Simulation summary

1. Ba$_{24}$Bi$_{15}$O$_{60}$(PO$_4$) [R3m, no. 160]: r2SCAN formation enthalpy -1.99 eV atom⁻¹
2. BaYCl5 [C2/c]: r2SCAN formation enthalpy -2.77 eV atom⁻¹
3. monteponite (cadmium oxide): r²SCANh formation enthalpy -1.25 eV atom⁻¹; vs experiment: formation enthalpy -258.2 kJ/mol (fcc, 298 K)
4. Ni2V4O9 [Cc]: r2SCAN formation enthalpy -2.26 eV atom⁻¹